First-principles data

Within SevenNet-l3i5 (machine-learned potential), Mg3HgS2Te2 (P3m1) is found to have a c44 of 13.42 GPa, a Hill-averaged Poisson ratio of 0.337, an isotropic aggregate V_P of 3.755 km s⁻¹, a transverse sound velocity v_t of the polycrystalline aggregate of 1.863 km s⁻¹ and an elastic Debye temperature θ_D of 202.0 K.

Within DFT (LDA), BiZnSrNa (F-43m) (remark: without LO-TO splitting) is found to have a highest optical phonon frequency at Γ of 144 1/cm.

Within DFT-HSE06, PtSrBaO3 (C2/m) is found to have a volume per atom of 16.3 Å^3/atom.

Within PET-OMAD-S (machine-learned potential), TiV2SiC4 (P3m1) is found to have a volume per atom of 11.4 Å^3/atom.

CsRb2Au3Sb2 (R-3m) (on the lattice of CsRb2Au3As2) was studied in DFT-HSE06, where its theoretical direct band gap equals 1.529 eV.

SnFeLa2 (R3m) was studied in DFT-r2SCAN (remark: not the ground state; without LO-TO splitting), where its highest optical phonon frequency at Γ equals 195 1/cm.

Within DFT-r2SCAN, TiNi2Ge (P63/mmc) is found to have a formation energy of -0.55 eV/atom.

Within PBE0, TlLi2I3 (P-4m2) is found to have a theoretical direct band gap of 4.527 eV.

Within DFT-PBEsol, ZrMn2As2 (I4/mmm) is found to have a c13 of 108.0 GPa, a c33 of 150.0 GPa, a c44 of 3.46 GPa, a largest on-site spin moment of 1.998 Bohr magnetons and a Hill-averaged Poisson ratio of 0.428.

Be3HgS3Se (R3m) was studied in PET-OMAD-S (machine-learned potential), where its volume per atom equals 17.2 Å^3/atom.

Cu3AgCl4 (I-42m) was studied in HISS, where its effective mass of electrons equals 0.35 m0.

Within DFT-PBEsol, Al2ZnSeTe3 (P1) (uniaxial strain ∥ [001]: -1.5%) (remark: without LO-TO splitting) is found to have a highest optical phonon frequency at Γ of 345 1/cm.